Calculated properties

Crystal; Space group; Theory; Result
Na2Zn2(C2O4)3·2H2O; P2_1/c; r2SCAN+rVV10; "V_zz(Na) -0.88 ×10²¹ V/m²; η_Q(Na) 0.34; Na quadrupolar coupling constant C_Q (absolute value) 2.22 MHz; frequency of the uppermost Na NQR line 1.13 MHz; V_zz(Zn) 4.82 ×10²¹ V/m²; η_Q(Zn) 0.27"
Au5 Ga1 In1; P4/mmm; r2SCAN; "V_zz(Ga) 3.51 ×10²¹ V/m²; η_Q(Ga) 0.00; Ga quadrupolar coupling constant C_Q (absolute value) 14.5 MHz; frequency of the uppermost Ga NQR line 7.26 MHz"
Sc2 Se1 Zr1; Cmcm; r2SCAN; "V_zz(Sc) 1.07 ×10²¹ V/m²; η_Q(Sc) 0.43; Sc quadrupolar coupling constant C_Q (absolute value) 5.68 MHz; frequency of the uppermost Sc NQR line 1.19 MHz; V_zz(Zr) 9.67 ×10²¹ V/m²; η_Q(Zr) 0.59"
Ag3ClF3; P-1; r2SCAN; "V_zz(Cl) 11.9 ×10²¹ V/m²; η_Q(Cl) 0.30; Cl quadrupolar coupling constant C_Q (absolute value) 23.4 MHz; frequency of the uppermost Cl NQR line 11.9 MHz"